Relaxed structures from a DFT study of these cases:
- a 2-atom Co cluster on α-cristobalite SiO2(101) with 4.9 single silanols per nm²
- a single Co adatom on α-cristobalite SiO2(101) with 4.9 single silanols per nm²
- a 3-atom Co cluster on α-cristobalite SiO2(101) with 4.9 single silanols per nm²
- a 4-atom Co cluster on α-cristobalite SiO2(101) with 4.9 single silanols per nm²
- a 5-atom Co cluster on α-cristobalite SiO2(101) with 4.9 single silanols per nm²
- a 6-atom Co cluster on α-cristobalite SiO2(101) with 4.9 single silanols per nm²

They can include metastable forms and reference structures, such as a clean host or a free molecule. Learned potentials proposed many of the starting structures, and made any amorphous part.

A slab (Co3H16O64Si32, net moment 5 μB), relaxed in r2SCAN+rVV10 with the first 40 atoms held:
115
Lattice="12.8567 0 0 -2.0524 12.6918 0 0 0 26.8" pbc="T T F"
H 7.08 2.814 2
H 3.353 5.987 2
H -0.375 9.16 2
H 8.755 12.333 2
H 1.73 0.184 2.474
H 10.859 3.357 2.474
H 7.132 6.53 2.474
H 3.405 9.703 2.474
O 5.86 1.102 3.332
O 2.133 4.275 3.332
O 11.262 7.448 3.332
O 7.535 10.621 3.332
Si 6.589 2.542 3.355
Si 2.862 5.715 3.355
Si -0.866 8.888 3.355
Si 8.264 12.061 3.355
Si 2.254 0.294 3.843
O 9.267 0.518 3.774
Si 11.383 3.467 3.843
O 5.539 3.691 3.774
Si 7.656 6.64 3.843
O 1.812 6.864 3.774
Si 3.929 9.813 3.843
O 10.941 10.037 3.774
O 0 2.816 3.898
O 9.129 5.989 3.898
O 5.402 9.162 3.898
O 1.675 12.335 3.898
Si 5.232 0.017 4.345
O 2.383 1.84 4.29
Si 1.505 3.19 4.345
O 11.512 5.013 4.29
Si 10.634 6.363 4.345
O 7.785 8.186 4.29
Si 6.907 9.536 4.345
O 4.058 11.359 4.29
O 7.806 2.578 4.414
O 4.078 5.75 4.414
O 0.351 8.923 4.414
O 9.48 12.096 4.414
Si 1.659 8.072 4.831
Si 10.779 11.234 4.849
Si 9.104 1.715 4.855
O 10.409 2.67 4.864
Si 5.372 4.89 4.853
O 6.679 5.841 4.864
O 2.952 9.032 4.861
O -0.78 12.198 4.863
O 5.277 0.688 5.809
O 10.691 6.976 5.841
O 6.949 10.2 5.814
O 1.44 3.793 5.856
O 8.93 1.091 6.334
O 5.098 4.333 6.34
O 1.529 7.475 6.322
O 10.611 10.607 6.33
Si 4.589 0.49 7.246
O 1.664 11.823 7.205
O 9.245 5.374 7.331
Si 10.028 6.769 7.299
O 5.572 8.525 7.253
Si 6.317 9.961 7.274
Si 0.902 3.674 7.373
O 3.624 1.735 7.577
O 0.076 2.293 7.559
O 9.035 8.01 7.59
O 5.278 11.148 7.618
Si 5.713 4.513 7.831
O -0.043 4.93 7.771
Si 2.077 7.835 7.798
Si -1.74 10.845 7.849
Si 9.391 1.359 7.866
O 7.165 3.844 7.859
O 2.22 9.417 8.044
O 10.856 0.708 8.139
O 3.496 7.156 8.125
O -0.263 10.246 8.106
O -1.628 12.436 8.118
O 9.53 2.925 8.152
O 5.862 6.077 8.211
Si 1.273 10.702 8.307
O 5.739 0.433 8.381
Si 12.394 1.048 8.426
O 2.141 3.739 8.402
Si 8.646 4.276 8.389
O 11.19 6.839 8.446
Si 5.063 7.465 8.373
O 7.492 10.003 8.387
Si 8.796 9.114 8.749
Si 5.02 12.285 8.745
O 8.336 0.595 8.833
Si 3.419 2.821 8.762
Si -0.249 6.168 8.78
O 0.966 7.221 8.794
O 10.076 10.107 8.846
O 4.723 3.764 8.877
O 1.512 11.283 9.806
O 8.629 4.825 9.877
O 5.288 8.104 9.852
O 12.579 1.326 10.055
H 2.428 11.281 10.117
O 3.011 2.08 10.153
H 6.193 8.063 10.193
O 8.44 8.377 10.155
O 4.649 11.585 10.169
H 0.62 1.556 10.345
H 8.784 7.487 10.305
H 3.518 1.309 10.424
O -0.196 5.758 10.397
H 5.121 10.785 10.417
H 0.583 6.129 10.832
Co 9.612 3.812 11.06
Co 11.247 2.228 11.204
Co 11.748 4.297 11.265
H 10.128 2.72 12.223

A slab (Co3H16O64Si32, net moment 5 μB), relaxed in PBEsol with the first 40 atoms held:
115
Lattice="12.8567 0 0 -2.0524 12.6918 0 0 0 26.8" pbc="T T F"
H 7.08 2.814 2
H 3.353 5.987 2
H -0.375 9.16 2
H 8.755 12.333 2
H 1.73 0.184 2.474
H 10.859 3.357 2.474
H 7.132 6.53 2.474
H 3.405 9.703 2.474
O 5.86 1.102 3.332
O 2.133 4.275 3.332
O 11.262 7.448 3.332
O 7.535 10.621 3.332
Si 6.589 2.542 3.355
Si 2.862 5.715 3.355
Si -0.866 8.888 3.355
Si 8.264 12.061 3.355
Si 2.254 0.294 3.843
O 9.267 0.518 3.774
Si 11.383 3.467 3.843
O 5.539 3.691 3.774
Si 7.656 6.64 3.843
O 1.812 6.864 3.774
Si 3.929 9.813 3.843
O 10.941 10.037 3.774
O 0 2.816 3.898
O 9.129 5.989 3.898
O 5.402 9.162 3.898
O 1.675 12.335 3.898
Si 5.232 0.017 4.345
O 2.383 1.84 4.29
Si 1.505 3.19 4.345
O 11.512 5.013 4.29
Si 10.634 6.363 4.345
O 7.785 8.186 4.29
Si 6.907 9.536 4.345
O 4.058 11.359 4.29
O 7.806 2.578 4.414
O 4.078 5.75 4.414
O 0.351 8.923 4.414
O 9.48 12.096 4.414
Si 9.113 1.721 4.86
O 10.415 2.681 4.88
Si 5.378 4.89 4.868
O 6.687 5.844 4.881
Si 1.647 8.062 4.87
O 2.956 9.018 4.882
Si 10.778 11.237 4.858
O -0.765 12.188 4.881
O 1.581 3.846 5.819
O 10.63 7.014 5.841
O 6.929 10.186 5.819
O 5.282 0.566 5.883
O 8.955 1.166 6.377
O 5.18 4.31 6.375
O 1.401 7.514 6.381
O 10.537 10.675 6.357
O 0.195 2.078 7.179
O 5.434 8.451 7.158
Si 0.932 3.523 7.258
O 9.189 5.391 7.281
Si 10.037 6.792 7.339
Si 6.269 9.844 7.252
Si 4.674 0.3 7.362
O 1.792 11.594 7.37
O -0.145 4.669 7.616
O 5.262 11.076 7.62
O 3.674 1.528 7.705
Si 9.465 1.394 7.905
Si 5.669 4.515 7.916
Si 1.905 7.622 7.926
O 9.152 8.025 7.852
Si 11.052 10.853 7.881
O -0.355 10.14 8.042
O 7.152 3.901 8.142
O 3.392 7.015 8.055
O 10.944 0.787 8.167
O 9.559 2.961 8.307
O 5.773 6.077 8.319
Si 4.917 7.457 8.35
O -1.584 12.41 8.303
Si 12.512 1.117 8.381
O 2.094 3.559 8.388
Si 8.687 4.326 8.398
O 11.237 6.686 8.425
O 1.993 9.162 8.446
O 7.401 9.82 8.375
Si 1.16 10.551 8.44
O 5.821 0.276 8.53
Si 3.398 2.69 8.804
Si -0.35 5.768 8.795
Si 5.176 12.193 8.785
O 8.421 0.589 8.854
O 4.664 3.697 8.901
O 0.939 6.749 8.897
O 9.981 10.202 8.915
Si 8.657 9.035 9.083
O -0.08 1.856 9.823
O 5.064 8.213 9.792
O 8.861 5.011 9.888
O 1.273 11.304 9.895
H 8.13 6.731 10.013
O 7.743 7.647 10.01
H 0.859 1.845 10.118
H 5.991 8.075 10.13
O 2.972 2.002 10.232
O -0.722 5.013 10.198
H 9.783 5.022 10.222
H 4.901 10.491 10.216
H -0.462 4.071 10.257
O 5.249 11.415 10.268
H 3.35 1.121 10.405
Co 9.129 10.887 10.643
H 1.051 10.774 10.675
Co 8.254 9.013 11.236
Co 7.12 11.011 11.16

A slab (Co3H16O64Si32, net moment 5 μB), relaxed in rev-vdW-DF2 with the first 40 atoms held:
115
Lattice="12.8567 0 0 -2.0524 12.6918 0 0 0 26.8" pbc="T T F"
H 7.08 2.814 2
H 3.353 5.987 2
H -0.375 9.16 2
H 8.755 12.333 2
H 1.73 0.184 2.474
H 10.859 3.357 2.474
H 7.132 6.53 2.474
H 3.405 9.703 2.474
O 5.86 1.102 3.332
O 2.133 4.275 3.332
O 11.262 7.448 3.332
O 7.535 10.621 3.332
Si 6.589 2.542 3.355
Si 2.862 5.715 3.355
Si -0.866 8.888 3.355
Si 8.264 12.061 3.355
Si 2.254 0.294 3.843
O 9.267 0.518 3.774
Si 11.383 3.467 3.843
O 5.539 3.691 3.774
Si 7.656 6.64 3.843
O 1.812 6.864 3.774
Si 3.929 9.813 3.843
O 10.941 10.037 3.774
O 0 2.816 3.898
O 9.129 5.989 3.898
O 5.402 9.162 3.898
O 1.675 12.335 3.898
Si 5.232 0.017 4.345
O 2.383 1.84 4.29
Si 1.505 3.19 4.345
O 11.512 5.013 4.29
Si 10.634 6.363 4.345
O 7.785 8.186 4.29
Si 6.907 9.536 4.345
O 4.058 11.359 4.29
O 7.806 2.578 4.414
O 4.078 5.75 4.414
O 0.351 8.923 4.414
O 9.48 12.096 4.414
Si 9.111 1.718 4.864
O 10.417 2.68 4.891
Si 5.377 4.888 4.872
O 6.688 5.845 4.891
Si 1.645 8.059 4.874
O 2.958 9.018 4.894
Si 10.777 11.233 4.864
O -0.765 12.188 4.891
O 1.574 3.852 5.824
O 10.638 7.027 5.838
O 6.926 10.193 5.824
O 5.28 0.588 5.878
O 8.939 1.139 6.373
O 5.173 4.288 6.372
O 1.387 7.485 6.375
O 10.533 10.643 6.355
O 0.194 2.085 7.199
O 5.466 8.45 7.188
Si 0.927 3.537 7.27
O 9.217 5.386 7.287
Si 10.04 6.806 7.336
Si 6.278 9.862 7.27
Si 4.66 0.32 7.354
O 1.801 11.595 7.355
O -0.156 4.683 7.635
O 5.251 11.083 7.645
O 3.639 1.534 7.7
O 9.125 8.032 7.825
Si 9.483 1.365 7.893
Si 5.698 4.486 7.906
Si 1.935 7.596 7.907
Si 11.078 10.819 7.874
O 3.418 6.96 7.995
O -0.326 10.096 8.019
O 10.955 0.719 8.121
O 7.183 3.854 8.098
O 9.615 2.939 8.277
O 5.822 6.052 8.301
Si 4.934 7.417 8.343
O -1.543 12.385 8.268
Si 12.519 1.075 8.366
O 2.09 3.575 8.407
Si 8.717 4.292 8.382
O 11.245 6.732 8.427
O 2.056 9.148 8.397
O 7.417 9.866 8.394
Si 1.191 10.522 8.415
O 5.81 0.313 8.524
Si 3.397 2.699 8.813
Si -0.351 5.799 8.806
Si 5.159 12.219 8.798
O 8.428 0.593 8.863
O 4.686 3.683 8.901
O 0.963 6.756 8.906
O 10.012 10.185 8.928
Si 8.673 9.047 9.075
O -0.124 1.772 9.84
O 5.004 8.138 9.811
O 8.857 4.951 9.89
O 1.302 11.252 9.887
H 8.128 6.75 10.023
O 7.747 7.663 10.016
H 0.795 1.754 10.178
O -0.738 5.066 10.223
H 5.912 8.037 10.19
O 2.993 2.021 10.255
H -0.431 4.149 10.342
H 9.764 4.956 10.258
H 4.778 10.605 10.32
O 5.214 11.484 10.304
H 3.442 1.19 10.487
H 1.054 10.72 10.659
Co 9.172 10.944 10.711
Co 8.297 9.034 11.245
Co 7.143 11.071 11.236

A slab (Co3H16O64Si32, net moment 5 μB), relaxed in PBEsol with the first 40 atoms held:
115
Lattice="12.8567 0 0 -2.0524 12.6918 0 0 0 26.8" pbc="T T F"
H 7.08 2.814 2
H 3.353 5.987 2
H -0.375 9.16 2
H 8.755 12.333 2
H 1.73 0.184 2.474
H 10.859 3.357 2.474
H 7.132 6.53 2.474
H 3.405 9.703 2.474
O 5.86 1.102 3.332
O 2.133 4.275 3.332
O 11.262 7.448 3.332
O 7.535 10.621 3.332
Si 6.589 2.542 3.355
Si 2.862 5.715 3.355
Si -0.866 8.888 3.355
Si 8.264 12.061 3.355
Si 2.254 0.294 3.843
O 9.267 0.518 3.774
Si 11.383 3.467 3.843
O 5.539 3.691 3.774
Si 7.656 6.64 3.843
O 1.812 6.864 3.774
Si 3.929 9.813 3.843
O 10.941 10.037 3.774
O 0 2.816 3.898
O 9.129 5.989 3.898
O 5.402 9.162 3.898
O 1.675 12.335 3.898
Si 5.232 0.017 4.345
O 2.383 1.84 4.29
Si 1.505 3.19 4.345
O 11.512 5.013 4.29
Si 10.634 6.363 4.345
O 7.785 8.186 4.29
Si 6.907 9.536 4.345
O 4.058 11.359 4.29
O 7.806 2.578 4.414
O 4.078 5.75 4.414
O 0.351 8.923 4.414
O 9.48 12.096 4.414
Si 9.1 1.718 4.87
O 10.415 2.667 4.884
Si 5.38 4.895 4.853
O 6.69 5.848 4.879
Si 1.656 8.062 4.86
O 2.956 9.028 4.88
Si 10.784 11.235 4.874
O -0.77 12.197 4.88
O 5.202 0.659 5.838
O 6.967 10.208 5.814
O 1.558 3.787 5.851
O 10.666 6.955 5.859
O 5.157 4.336 6.349
O 8.837 1.188 6.385
O 1.495 7.459 6.36
O 10.629 10.664 6.392
O 5.489 8.531 7.186
Si 6.279 9.946 7.248
Si 4.567 0.502 7.321
O 0.005 2.237 7.331
Si 0.898 3.602 7.313
Si 10.042 6.722 7.334
O 9.242 5.308 7.362
O 1.682 11.793 7.37
O -0.098 4.862 7.564
O 5.24 11.146 7.565
O 3.61 1.742 7.698
O 9.025 7.945 7.653
Si 9.326 1.325 7.93
Si 5.669 4.581 7.87
Si 1.997 7.725 7.885
Si 11.062 10.889 7.953
O 10.808 0.688 8.053
O 7.109 3.858 8.058
O 5.897 6.151 8.221
O 3.47 7.123 8.181
O 2.097 9.313 8.175
O -0.319 10.288 8.268
O -1.713 12.473 8.299
O 5.778 0.477 8.4
Si 12.322 1.13 8.38
O 9.456 2.868 8.429
Si 8.626 4.266 8.443
Si 5.029 7.51 8.374
O 7.433 9.96 8.388
Si 1.241 10.658 8.436
O 1.997 3.594 8.496
O 11.203 6.742 8.473
Si -0.28 5.926 8.777
Si 8.743 9.082 8.78
Si 4.981 12.223 8.754
O 8.338 0.487 8.915
Si 3.396 2.837 8.909
O 4.59 3.944 8.869
O 0.951 6.98 8.882
O 10.008 10.091 8.895
O 5.297 8.229 9.822
O 12.421 1.764 9.92
O 8.756 5.021 9.892
H 12.407 2.743 10.033
O 1.638 11.137 9.978
H 6.237 8.211 10.117
O 4.514 11.414 10.109
O -0.41 5.064 10.165
O 8.316 8.362 10.19
H 4.883 10.515 10.23
H 2.614 11.257 10.159
O 3.414 2.281 10.403
H 8.707 7.486 10.361
H 2.758 1.565 10.743
H 8.576 4.493 10.685
H 0.189 5.302 10.89
Co 0.747 0.834 11.203
Co 0.444 12.108 11.185
Co 1.712 0.241 12.955

A slab (Co3H16O64Si32, net moment 5 μB), relaxed in rev-vdW-DF2 with the first 40 atoms held:
115
Lattice="12.8567 0 0 -2.0524 12.6918 0 0 0 26.8" pbc="T T F"
H 7.08 2.814 2
H 3.353 5.987 2
H -0.375 9.16 2
H 8.755 12.333 2
H 1.73 0.184 2.474
H 10.859 3.357 2.474
H 7.132 6.53 2.474
H 3.405 9.703 2.474
O 5.86 1.102 3.332
O 2.133 4.275 3.332
O 11.262 7.448 3.332
O 7.535 10.621 3.332
Si 6.589 2.542 3.355
Si 2.862 5.715 3.355
Si -0.866 8.888 3.355
Si 8.264 12.061 3.355
Si 2.254 0.294 3.843
O 9.267 0.518 3.774
Si 11.383 3.467 3.843
O 5.539 3.691 3.774
Si 7.656 6.64 3.843
O 1.812 6.864 3.774
Si 3.929 9.813 3.843
O 10.941 10.037 3.774
O 0 2.816 3.898
O 9.129 5.989 3.898
O 5.402 9.162 3.898
O 1.675 12.335 3.898
Si 5.232 0.017 4.345
O 2.383 1.84 4.29
Si 1.505 3.19 4.345
O 11.512 5.013 4.29
Si 10.634 6.363 4.345
O 7.785 8.186 4.29
Si 6.907 9.536 4.345
O 4.058 11.359 4.29
O 7.806 2.578 4.414
O 4.078 5.75 4.414
O 0.351 8.923 4.414
O 9.48 12.096 4.414
Si 9.099 1.715 4.871
O 10.417 2.667 4.894
Si 5.378 4.89 4.86
O 6.69 5.847 4.889
Si 1.654 8.059 4.867
O 2.958 9.026 4.89
Si 10.783 11.232 4.877
O -0.768 12.197 4.891
O 5.211 0.671 5.837
O 1.56 3.81 5.846
O 6.958 10.205 5.822
O 10.666 6.973 5.856
O 5.15 4.301 6.348
O 8.825 1.157 6.376
O 1.475 7.445 6.362
O 10.617 10.642 6.387
O 5.51 8.506 7.213
Si 4.58 0.485 7.321
O 0.039 2.217 7.31
Si 0.905 3.604 7.312
Si 10.039 6.732 7.333
Si 6.281 9.937 7.266
O 9.258 5.302 7.351
O 1.732 11.749 7.357
O -0.117 4.842 7.591
O 5.23 11.128 7.599
O 3.582 1.696 7.708
O 9.009 7.945 7.665
Si 9.363 1.293 7.907
Si 5.7 4.523 7.863
Si 2.016 7.681 7.882
Si 11.09 10.862 7.938
O 10.844 0.633 7.987
O 7.149 3.799 8.019
O 3.486 7.042 8.125
O 5.932 6.097 8.21
O 2.151 9.27 8.19
O -0.289 10.235 8.211
Si 12.352 1.094 8.344
O -1.652 12.451 8.279
O 5.792 0.487 8.405
O 9.528 2.844 8.385
Si 8.664 4.228 8.418
Si 5.04 7.446 8.367
O 7.437 9.962 8.411
Si 1.27 10.61 8.414
O 2.017 3.606 8.489
O 11.205 6.761 8.474
Si -0.291 5.924 8.795
Si 8.755 9.089 8.8
Si 4.998 12.233 8.774
O 8.373 0.483 8.915
Si 3.396 2.812 8.909
O 4.635 3.872 8.878
O 0.967 6.954 8.894
O 10.035 10.086 8.899
O 5.252 8.127 9.844
O 12.418 1.718 9.892
O 8.776 4.956 9.884
H 12.331 2.686 10.024
O 1.589 11.114 9.969
O -0.449 5.077 10.193
H 6.167 8.093 10.191
O 8.355 8.389 10.229
H 2.546 11.238 10.198
O 4.544 11.473 10.162
O 3.38 2.244 10.406
H 4.959 10.613 10.362
H 8.836 7.582 10.48
H 2.716 1.549 10.735
H 8.618 4.412 10.671
H 0.141 5.304 10.927
Co 0.657 0.762 11.289
Co 0.351 12.006 11.255
Co 1.568 0.085 13.059

A slab (Co4H16O64Si32, net moment 8 μB), relaxed in r2SCAN+rVV10 with the first 40 atoms held:
116
Lattice="12.8567 0 0 -2.0524 12.6918 0 0 0 26.8" pbc="T T F"
H 7.08 2.814 2
H 3.353 5.987 2
H -0.375 9.16 2
H 8.755 12.333 2
H 1.73 0.184 2.474
H 10.859 3.357 2.474
H 7.132 6.53 2.474
H 3.405 9.703 2.474
O 5.86 1.102 3.332
O 2.133 4.275 3.332
O 11.262 7.448 3.332
O 7.535 10.621 3.332
Si 6.589 2.542 3.355
Si 2.862 5.715 3.355
Si -0.866 8.888 3.355
Si 8.264 12.061 3.355
Si 2.254 0.294 3.843
O 9.267 0.518 3.774
Si 11.383 3.467 3.843
O 5.539 3.691 3.774
Si 7.656 6.64 3.843
O 1.812 6.864 3.774
Si 3.929 9.813 3.843
O 10.941 10.037 3.774
O 0 2.816 3.898
O 9.129 5.989 3.898
O 5.402 9.162 3.898
O 1.675 12.335 3.898
Si 5.232 0.017 4.345
O 2.383 1.84 4.29
Si 1.505 3.19 4.345
O 11.512 5.013 4.29
Si 10.634 6.363 4.345
O 7.785 8.186 4.29
Si 6.907 9.536 4.345
O 4.058 11.359 4.29
O 7.806 2.578 4.414
O 4.078 5.75 4.414
O 0.351 8.923 4.414
O 9.48 12.096 4.414
Si 1.649 8.066 4.831
Si 10.78 11.241 4.84
Si 9.106 1.718 4.858
O 10.408 2.674 4.863
Si 5.377 4.894 4.856
O 6.681 5.847 4.862
O 2.951 9.022 4.865
O -0.771 12.191 4.864
O 5.233 0.607 5.848
O 1.515 3.844 5.825
O 10.653 6.997 5.83
O 6.967 10.142 5.845
O 1.414 7.43 6.284
O 10.578 10.66 6.329
O 8.933 1.141 6.359
O 5.191 4.336 6.361
O 0.208 2.058 7.199
O 9.277 5.256 7.234
Si 0.915 3.508 7.283
Si 10.05 6.674 7.287
O 5.609 8.442 7.293
Si 6.367 9.864 7.317
Si 4.695 0.384 7.35
O 1.919 11.637 7.48
O 3.659 1.562 7.718
O 9.035 7.86 7.715
O 5.351 11.062 7.686
O -0.176 4.6 7.755
O 3.506 6.918 7.834
Si 2.034 7.56 7.763
Si -1.68 10.832 7.818
Si 9.486 1.3 7.878
Si 5.732 4.507 7.881
O -0.219 10.162 7.91
O 10.971 0.685 8.029
O 7.193 3.842 8.034
O 2.174 9.121 8.156
Si 12.511 1.043 8.336
O 9.583 2.856 8.302
O 5.875 6.052 8.33
Si 4.964 7.392 8.346
O -1.532 12.373 8.257
O 5.933 0.463 8.382
O 2.1 3.547 8.379
Si 8.722 4.222 8.36
O 11.239 6.655 8.375
O 7.536 9.85 8.447
Si 1.293 10.446 8.369
O 1.06 6.716 8.715
Si 3.43 2.744 8.804
Si -0.287 5.853 8.779
Si 8.901 9.059 8.786
O 10.149 10.075 8.804
Si 5.14 12.226 8.793
O 8.504 0.477 8.864
O 4.709 3.723 8.857
O -0.178 1.731 9.802
O 8.818 4.922 9.825
O 4.936 8.119 9.793
O 1.31 10.847 9.976
O 4.732 11.57 10.223
H 0.658 1.573 10.255
O 3.089 2.141 10.275
H 9.674 4.95 10.264
O -0.492 5.281 10.325
O 8.957 8.498 10.331
H 2.192 11.011 10.342
H 4.175 7.95 10.389
H -0.083 4.434 10.548
H 5.126 10.724 10.459
H 8.47 7.697 10.554
H 3.81 1.896 10.858
Co 11.066 8.674 11.046
Co 0.429 9.287 11.133
Co -0.177 7.112 11.324
Co 1.973 7.794 11.944

A slab (Co4H16O64Si32, net moment 8 μB), relaxed in r2SCAN+rVV10 with the first 40 atoms held:
116
Lattice="12.8567 0 0 -2.0524 12.6918 0 0 0 26.8" pbc="T T F"
H 7.08 2.814 2
H 3.353 5.987 2
H -0.375 9.16 2
H 8.755 12.333 2
H 1.73 0.184 2.474
H 10.859 3.357 2.474
H 7.132 6.53 2.474
H 3.405 9.703 2.474
O 5.86 1.102 3.332
O 2.133 4.275 3.332
O 11.262 7.448 3.332
O 7.535 10.621 3.332
Si 6.589 2.542 3.355
Si 2.862 5.715 3.355
Si -0.866 8.888 3.355
Si 8.264 12.061 3.355
Si 2.254 0.294 3.843
O 9.267 0.518 3.774
Si 11.383 3.467 3.843
O 5.539 3.691 3.774
Si 7.656 6.64 3.843
O 1.812 6.864 3.774
Si 3.929 9.813 3.843
O 10.941 10.037 3.774
O 0 2.816 3.898
O 9.129 5.989 3.898
O 5.402 9.162 3.898
O 1.675 12.335 3.898
Si 5.232 0.017 4.345
O 2.383 1.84 4.29
Si 1.505 3.19 4.345
O 11.512 5.013 4.29
Si 10.634 6.363 4.345
O 7.785 8.186 4.29
Si 6.907 9.536 4.345
O 4.058 11.359 4.29
O 7.806 2.578 4.414
O 4.078 5.75 4.414
O 0.351 8.923 4.414
O 9.48 12.096 4.414
Si 9.104 1.721 4.841
Si 5.38 4.891 4.849
O 10.409 2.673 4.864
O 6.677 5.852 4.865
Si 1.653 8.064 4.858
O 2.952 9.024 4.864
Si 10.773 11.238 4.852
O -0.773 12.185 4.868
O 5.288 0.631 5.837
O 1.53 3.794 5.845
O 10.673 7.02 5.816
O 6.893 10.186 5.823
O 8.886 1.13 6.318
O 5.209 4.29 6.339
O 10.516 10.684 6.349
O 1.497 7.488 6.361
O 9.214 5.347 7.2
Si 4.629 0.423 7.289
O 0.116 2.143 7.324
Si 0.903 3.559 7.313
Si 10.001 6.759 7.254
O 5.463 8.579 7.315
Si 6.259 9.996 7.293
O 1.7 11.747 7.271
O 3.631 1.664 7.575
O -0.111 4.768 7.648
O 8.977 7.959 7.592
O 5.269 11.202 7.671
Si 9.409 1.359 7.828
Si 5.724 4.526 7.856
Si 1.947 7.712 7.907
Si 11.029 10.838 7.875
O 10.859 0.665 8.001
O -0.351 10.198 7.981
O 7.19 3.909 8.106
O 9.606 2.929 8.161
O 5.835 6.109 8.164
O 3.426 7.111 8.175
O 2.043 9.296 8.228
Si 8.744 4.282 8.334
Si 1.16 10.632 8.301
O -1.689 12.386 8.331
Si 12.373 1.074 8.378
O 2.076 3.568 8.432
O 11.156 6.757 8.384
Si 4.98 7.454 8.361
O 7.459 9.98 8.372
O 5.733 0.382 8.461
Si 8.735 9.073 8.743
O 8.34 0.691 8.814
Si 3.437 2.753 8.754
O 4.673 3.794 8.842
Si -0.372 5.917 8.765
O 0.888 6.92 8.826
O 10.034 10.03 8.86
Si 5.071 12.313 8.858
O 12.5 1.792 9.834
O 8.972 4.936 9.806
O 1.272 11.268 9.83
O 5.289 7.995 9.899
H 1.243 12.229 9.96
O 3.306 1.896 10.135
H 9.876 4.905 10.148
H 6.227 8.146 10.13
O 8.301 8.346 10.137
O -0.741 5.231 10.194
O 5.097 11.729 10.335
H 8.755 7.537 10.395
H -0.226 4.467 10.469
H 12.293 1.272 10.614
H 4.442 11.156 10.81
H 3.709 2.238 10.935
Co 3.984 8.63 11.254
Co 2.118 10.169 11.275
Co 2.002 8.112 12.036
Co 3.608 10.073 12.854

A slab (Co4H16O64Si32, net moment 8 μB), relaxed in r2SCAN+rVV10 with the first 40 atoms held:
116
Lattice="12.8567 0 0 -2.0524 12.6918 0 0 0 26.8" pbc="T T F"
H 7.08 2.814 2
H 3.353 5.987 2
H -0.375 9.16 2
H 8.755 12.333 2
H 1.73 0.184 2.474
H 10.859 3.357 2.474
H 7.132 6.53 2.474
H 3.405 9.703 2.474
O 5.86 1.102 3.332
O 2.133 4.275 3.332
O 11.262 7.448 3.332
O 7.535 10.621 3.332
Si 6.589 2.542 3.355
Si 2.862 5.715 3.355
Si -0.866 8.888 3.355
Si 8.264 12.061 3.355
Si 2.254 0.294 3.843
O 9.267 0.518 3.774
Si 11.383 3.467 3.843
O 5.539 3.691 3.774
Si 7.656 6.64 3.843
O 1.812 6.864 3.774
Si 3.929 9.813 3.843
O 10.941 10.037 3.774
O 0 2.816 3.898
O 9.129 5.989 3.898
O 5.402 9.162 3.898
O 1.675 12.335 3.898
Si 5.232 0.017 4.345
O 2.383 1.84 4.29
Si 1.505 3.19 4.345
O 11.512 5.013 4.29
Si 10.634 6.363 4.345
O 7.785 8.186 4.29
Si 6.907 9.536 4.345
O 4.058 11.359 4.29
O 7.806 2.578 4.414
O 4.078 5.75 4.414
O 0.351 8.923 4.414
O 9.48 12.096 4.414
Si 1.643 8.06 4.846
Si 9.107 1.722 4.856
O 10.41 2.674 4.864
Si 5.377 4.895 4.857
O 6.682 5.848 4.862
O 2.95 9.016 4.867
Si 10.782 11.238 4.852
O -0.772 12.193 4.865
O 5.237 0.653 5.828
O 1.539 3.836 5.821
O 10.698 7.021 5.81
O 6.899 10.141 5.846
O 1.376 7.453 6.314
O 8.93 1.177 6.371
O 5.199 4.344 6.366
O 10.611 10.663 6.354
O 0.167 2.115 7.235
O 9.262 5.318 7.181
Si 10.039 6.737 7.244
Si 4.622 0.421 7.296
Si 0.896 3.56 7.269
Si 6.3 9.902 7.328
O 1.84 11.67 7.339
O 5.494 8.512 7.379
O -0.16 4.728 7.623
O 9.002 7.928 7.578
O 3.592 1.604 7.664
O 5.322 11.143 7.696
Si 1.951 7.598 7.817
Si 9.463 1.386 7.891
Si 5.702 4.55 7.896
O 3.417 6.944 7.881
Si -1.725 10.842 7.879
O 10.929 0.757 8.088
O 7.183 3.935 8.088
O -0.251 10.217 8.088
O 2.102 9.162 8.203
O 9.567 2.946 8.296
Si 8.722 4.321 8.345
O 5.807 6.099 8.331
O -1.617 12.397 8.289
O 5.83 0.479 8.37
Si 12.477 1.096 8.378
O 2.063 3.612 8.387
O 11.192 6.758 8.374
Si 4.87 7.424 8.424
O 7.517 9.911 8.398
Si 1.303 10.547 8.369
Si 8.836 9.053 8.726
Si 3.383 2.769 8.778
O 4.68 3.725 8.843
Si -0.364 5.872 8.755
O 0.932 6.838 8.82
O 10.111 10.026 8.831
Si 5.102 12.337 8.754
O 8.43 0.607 8.867
O -0.181 1.792 9.834
O 8.915 5.092 9.776
O 4.662 8.015 9.89
O 1.62 11.163 9.856
H 8.654 7.238 10.088
O 8.678 8.21 10.142
H 0.689 1.694 10.242
O 3.02 2.131 10.23
H 9.782 4.992 10.194
O -0.741 5.195 10.184
O 4.784 11.72 10.258
H -0.317 4.364 10.418
H 3.872 11.402 10.363
H 5.306 8.319 10.579
H 1.335 10.641 10.611
H 3.691 1.634 10.701
Co 5.991 10.808 11.546
Co 7.696 9.09 11.622
Co 7.815 10.972 12.731
Co 5.904 9.081 12.869
